1. bare TiSi₂ (001) substrate (C54 phase), surface Ti atom (bonded to 8 Si, and to N of the adsorbate; 0.1 Å above the adsorbate-free surface's top heavy atom; one of 2 alike) beside intact adsorbed Sn(NMe2)4, adsorbed at a surface density of 0.64 × 10¹⁴ per cm²: r²SCAN+rVV10 (remark: the thin slab distorts; the surface is metastable, as it has a lower form; partly dissociated, with a bond stretched by over 18%; at best metastable, as a reacted form is lower) minimum Ti–Si bond length 2.63 angstrom, longest Ti–Si bond 2.96 angstrom, Ti–N bond length to the adsorbate 2.06 angstrom